{"formula": "Fe2Co3Al", "sg": "P-3m1", "xc": "MACE-MPA-0 (machine-learned potential)", "shear modulus (Hill average) [GPa]": 105.2, "Young's modulus (Hill average) [GPa]": 271.0, "elastic constant C11 [GPa]": 384.4, "elastic constant C12 [GPa]": 146.7, "elastic constant C13 [GPa]": 114.8, "elastic constant C33 [GPa]": 400.5}
{"formula": "Fe4CoNi15", "sg": "P4/mmm, tetragonal", "xc": "SevenNet-l3i5 (machine-learned potential)", "remark": "without LO-TO splitting", "highest zone-center phonon frequency [cm⁻¹]": 281}
{"formula": "NbRu5RhAl5", "sg": "I-4m2, tetragonal", "xc": "HSEsol+SOC", "volume [Å³ per atom]": 13.3}
{"formula": "MgScInAl", "sg": "Pmmm, orthorhombic", "xc": "vdW-DF", "density of states within about 0.2 eV of the Fermi level [states/eV per atom]": 0.338, "mean Fermi velocity [10⁵ m/s]": 6.977}
{"formula": "FeNiAl2", "sg": "P4/mmm, tetragonal", "xc": "EAM (force field)", "volume [Å³ per atom]": 13.3}
{"formula": "ordered Ga0.625Al0.375As", "sg": "R3m, rhombohedral", "xc": "EV93", "hole mass (harmonic mean over directions) [m_e]": 0.192}
{"formula": "Ba2Sc2Sn2O", "sg": "I4/mmm, tetragonal", "xc": "PBEsol", "bulk modulus [GPa]": 43}
{"formula": "Ca3NiMnO6", "sg": "R-3c, rhombohedral", "xc": "TASK", "remark": "not the ground state", "net magnetic moment [μB per atom]": 0.45}
{"formula": "GeS2", "sg": "P4_2/nmc, tetragonal", "case": "pressure: 2 GPa", "xc": "PBEsol+D3(BJ)", "computed smallest direct gap [eV]": 1.102}
{"formula": "ordered LuSe0.8S0.2", "sg": "I4/mmm, tetragonal", "xc": "SOGGA11", "formation energy [eV per atom]": -1.79}
{"formula": "Ga2Se2Te", "sg": "I41md", "xc": "evGW0@r²SCAN", "computed smallest direct gap [eV]": 3.220}
{"formula": "BAl2P2As", "sg": "P3m1, trigonal", "xc": "MVS", "hole mass (harmonic mean over directions) [m_e]": 0.359}
{"formula": "laitakarite (Bi4Se3)", "xc": "r²SCAN+rVV10", "formation energy [eV per atom]": -0.30}
{"formula": "Mg2SiTe4", "sg": "I-42m, tetragonal", "xc": "optPBE-vdW", "shear modulus (Hill average) [GPa]": 10.09, "Young's modulus (Hill average) [GPa]": 26.53, "elastic constant C11 [GPa]": 36.68, "elastic constant C12 [GPa]": 13.62, "elastic constant C13 [GPa]": 21.42}
{"formula": "Ca2TiGeO6", "sg": "I4/m, tetragonal", "xc": "r²SCANh", "onset of strong absorption (10 per μm) [eV]": 4.866, "reflectance at 589 nm [%]": 13.03, "refractive index at 589 nm": 2.130, "extinction coefficient at 589 nm": 0.000, "refractive index at 193 nm": 1.899, "extinction coefficient at 193 nm": 0.570}
{"formula": "Ca3EuNi4Ge3", "sg": "Cmcm, orthorhombic", "xc": "PBE+U", "net magnetic moment [μB per atom]": 0.64}
{"formula": "In2Ga3P4Sb", "sg": "R3m, rhombohedral", "xc": "r²SCAN", "formation energy [eV per atom]": -0.34}
{"formula": "Ni2Pd4Co3In3", "sg": "P3m1, trigonal", "xc": "r²SCAN", "density [g/cm³]": 9.972, "mean distance to the nearest neighbour [Å]": 2.589, "lattice constant a [Å]": 4.370, "lattice constant c [Å]": 10.72, "mean distance from the Co site to its first shell of neighbours [Å]": 2.797}
{"formula": "Ba4PbO5", "sg": "I4/m, tetragonal", "xc": "HSE06", "computed band gap [eV]": 3.07}
{"formula": "Hf6VCrMn8", "sg": "I4/mmm", "xc": "PBEsol", "remark": "doubtful", "bulk modulus [GPa]": 171}
{"formula": "Cu2HgTiS4", "sg": "I-42m", "xc": "PBEsol", "volume [Å³ per atom]": 19.8}
{"formula": "UIn", "sg": "P4/mmm, tetragonal", "xc": "LDA", "density of states within about 0.2 eV of the Fermi level [states/eV per atom]": 2.096, "mean Fermi velocity [10⁵ m/s]": 2.008, "spin polarisation near the Fermi level [%]": 33.84}
{"formula": "SnPtS3Se", "sg": "Pm, monoclinic", "xc": "GW (G0W0 from HSE06)", "computed band gap [eV]": 1.94}
{"formula": "Ga2AlBN4", "sg": "P-6m2", "xc": "vdW-DF3-opt1", "remark": "doubtful: it includes the strain energy of another functional's geometry", "formation energy [eV per atom]": -0.36}